First-principles data

| compound | system | theory | remark | relative energy with respect to the wurtzite film [meV per formula unit] |
|---|---|---|---|---|
| GaN:Zn,Zr (8.33 and 8.33 cat%, respectively), layered hexagonal structure with the layers fixed flat | film constrained in plane to the (0001) net of the wurtzite phase, equibiaxial strain -2%, alloy modeled by one Ga40Zn4Zr4N48 SQS | LDA | not checked against measurements | 551.8 |
| yttrium-doped AlN, hexagonal BN-like polymorph with planarity enforced, 33.3% cation-site doping | film constrained in plane to the (0001) net of the wurtzite phase, equibiaxial strain +1%, alloy modeled by one Al32Y16N48 SQS | r²SCAN+rVV10 | not checked against measurements | 283.6 |
| layered hexagonal (held flat) GaN with Zn on 8.33% of the cation sites and Hf on 8.33% of the cation sites | clamped to the wurtzite phase's (0001) plane at -2% biaxial strain, one quasi-random Ga40Zn4Hf4N48 cell | LDA | not checked against measurements | 559.2 |
| layered hexagonal (held flat) AlN with Si on 6.25% of the cation sites and compensating vacancies on 2.08% of the cation sites | clamped to the wurtzite phase's (0001) plane at +1% biaxial strain, one quasi-random Al44Si3N48 cell | r2SCAN | not checked against measurements | 344.0 |